Calculated properties

Crystal; System; Theory; Remark; E_vac(modified) − E_vac(unmodified), each relative to the potential deep in the slab [eV]
OH/H-terminated GaN(10-10) (OH on every top Ga, H on every top N) with 4.1 HCl nm⁻² adsorbed; 0.99 nm^2 surface supercell; HSE06//r2SCAN+rVV10; a rebuilt layer, which a real surface needn't reach; 1.36